Simulation summary

crystal & case & theory & interatomic distance R(Al-F) for the bond cleaved during the reaction [Å] & Mayer bond order of the reaction's scissile Al–F bond & interatomic distance R(Si-Cl) for the bond cleaved during the reaction [Å] & Mayer bond order of the reaction's scissile Si–Cl bond & distance between the Al and Cl atoms that become bonded in the reaction [Å] & Al-Cl Mayer bond order (bond formed by the reaction) \\
\hline
product complex for the gas-phase ligand-exchange reaction AlF$_3$ + SiCl(CH$_3$)$_3$ → AlClF$_2$ + SiF(CH$_3$)$_3$ & singlet & ωB97X-D3(BJ) & 1.87 & 0.49 & 4.20 & 0.00 & 2.10 & 1.15 \\